Task: estimate the DFT-HSE06 result for Sn2STe (space group P4/mmm) (remark: doubtful: it includes the strain energy of another functional's geometry).
Answer: energy relative to the Amm2 phase 44.82 meV atom⁻¹

Task: estimate the DFT-PBEsol result for SnGeSi4C4 (space group Cm).
Answer: average volume per atom 13.0 Å^3/atom

Task: estimate the DFT-r2SCAN result for Mg6S5Te (space group R3).
Answer: average volume per atom 24.1 Å^3/atom

Q: What does HSE12s give for cubic TiS2 (space group No. 227)?
A: The calculated direct gap E_g,dir is 0.332 eV.

Task: estimate the DFT-PBEsol result for UH2O4 (space group No. 64) ((100) biaxial strain, ε = +3%).
Answer: static dielectric constant κ 10.5

Task: estimate the DFT-PBEsol result for hexagonal LiO (-1.5% uniaxial strain parallel to [1-100]).
Answer: onset energy of strong light absorption (abs. coeff. 10/μm) 4.157 eV, optical reflectivity at a wavelength of 589 nm 11.00 %, optical constant n at 589 nm 1.991, Im(ñ) at 589 nm 0.038, optical constant n at 193 nm 1.827 and Im(ñ) at 193 nm 0.016

Task: estimate the HSE06+D3 result for C6H8O4 (space group No. 1) ((010) biaxial strain, ε = +1.2%).
Answer: calculated direct gap E_g,dir 5.018 eV and directional harmonic mean hole mass ⟨1/m_h*⟩⁻¹ 4.842 m0

Task: estimate the LAK result for RbSbV2O6 (space group No. 121) (at p = 9 GPa).
Answer: average DOS within approximately ±0.2 eV of the Fermi level 0.326 states/eV per atom, spin polarization near the Fermi level 100 % and maximum site-projected spin moment 1.088 μ_B

Task: estimate the B3PW91 result for ordered W0.5Mo0.5Se0.75Te1.25 (space group No. 8) (at p = 8 GPa).
Answer: calculated band gap 1.26 eV

Q: What does DFT-r2SCAN give for Fe4Ni3 (space group No. 139) (-2.4% uniaxial strain parallel to [001])?
A: The lattice parameter a is 2.514 Å, the c-axis lattice parameter is 24.86 Å, the crystal density is 8.441 g/cm^3, the mean NN distance is 2.476 Å, the d_min(Ni–first shell) is 2.454 Å and the maximum distance from Ni to its first-shell neighbors is 2.514 Å.

Q: What does optPBE-vdW give for Ni2Co3In3 (space group P-62m)?
A: The net magnetic moment μ is 0.51 μB per atom.

Task: estimate the r²SCAN+D3(BJ) result for WSTe (space group No. 186).
Answer: crystal density 8.961 g/cm^3, mean NN distance 2.522 Å, lattice parameter a 3.343 Å, c-axis lattice parameter 13.16 Å and ⟨d⟩ from the W site to its 6 NNs 2.569 Å

Q: What does MACE-MPA-0 (machine-learned potential) give for SiN (space group No. 58)?
A: The G_H is 41.08 GPa, the modulus of elasticity (Hill average) is 106.0 GPa, the ν (Hill average) is 0.290, the v_L (polycrystal) is 7.029 km s⁻¹, the transverse sound velocity v_t of the polycrystalline aggregate is 3.821 km s⁻¹ and the elastic-constant Debye temperature T_D is 548.0 K.

Q: What does DFT-PBEsol give for KAuCdSe2 (space group No. 13) (remark: without LO-TO splitting)?
A: The ω_max(Γ) is 242 cm-1.

Task: estimate the revTPSS result for B7N3As2Sb2 (space group R3m) (remark: doubtful: it includes the strain energy of another functional's geometry).
Answer: E_f 0.48 eV atom⁻¹

Q: What does PBE0@PBE give for Sb2STe2 (space group No. 8) (at p = 3 GPa)?
A: The calculated band gap is 0.97 eV.